Calculated properties

Crystal  Symmetry  System  Functional  Remark  Magnetic moment [Bohr magnetons per atom]  expt.
MgPt2Ni  Cmmm  +6.75% shear strain between [010] and [100]  r²SCAN+SOC  -  0.3  -
NaRuF6  P312  -  DD-RSH-CAM  -  0.4  -
CrFeF6  R-3  -  LAK  not the ground state  1.0  -
Cu2NiSiO4  P2/m  uniaxial strain ε = +1.6% along [001]  PBEsol  -  0.2  -
YCuMnGe2  I-4m2  uniaxial strain ε = +0.75% along [110]  r2SCAN  -  0.7  -
rutile VO2  P42/mnm  -  LDA  -  0.3  -
NiMoO3  R-3  -  r²SCAN+rVV10  -  0.2  -
Cu3Au-type MnNi3  -  uniaxial strain ε = -1% along [001]  TM  -  1.3  unstrained MnNi3 (Pm-3m): saturation moment per atom = 1.015 μB (ordered, annealed 3 weeks at 470 C, extrapolated to infinite field and 0 K, specific magnetization)
LaMn2AlGaSi  P4mm  -  r2SCAN  doubtful: it relaxed to a cell whose proportions differ from the given one's by over 8%  1.0  -
LaOsH6  R-3m  -  HISS  -  0.1  -
Co2B  I4/mcm  -0.8% biaxial strain in the (001) plane  LDA  -  0.6  unstrained Co2B (I4/mcm): saturation moment per atom = 0.507 μB (printed per 3d atom)
MnIrCo4  F-43m  -  r2SCAN  -  2.0  -
VRuIrGa  F-43m  at 3 gigapascals  r2SCAN  -  0.3  -
NaCuAsO4  I-4  -  MGGAC  -  0.1  -
LaCoNiP2  I-4m2  (001) biaxial strain, ε = -1%  r2SCAN  -  0.3  -
CuCrO2  Cmcm  uniaxial strain ε = +1.5% along [100]  B3PW91  -  0.0  -